Calculated properties

At the DFT-HSE06 level, interstitial H near the interface of nitrided SiO2 on 4H-SiC(11-20) (3.8 Å into the amorphous SiO2 from interface 2, bonded to 1 N at charge +1, bonded to 1 Si at charge -1) (remark: one site in one model; one charge is only metastable; its depth differs with its charge; this method missed its lab check) shows a defect level (+1/0) above EV of 4H-SiC of 3.77 eV, an EC − ε(+1/0) of 4H-SiC of -0.63 eV, a Fermi level above the amorphous SiO2 VBM at which charge states +1 and 0 have equal formation energy of 6.34 eV and a thermodynamic transition level (+1/0), energy below the conduction band minimum of amorphous SiO2 of 1.13 eV.